First-principles data

A surface Mo atom (bonded to 10 Mo, and to Cl of the adsorbate; level with the adsorbate-free surface's top heavy atom; one of 7 alike) beside reacted NbCl5 (split into Cl2Nb (on Mo) and 3 × Cl (on Mo)) on clean Mo(110) (adsorbate coverage of 0.89 per nm²) was studied in RPBE ΔSCF on r2SCAN+rVV10 geometries (remark: its lab check passed, but had no case like this; other products may be lower), where its core-level Mo 3d5/2 binding energy (from the Fermi level, calibrated to one measured line) equals 227.73 eV and its core-level Mo 3d5/2 binding-energy shift (relative to the substrate's own line) equals -0.17 eV.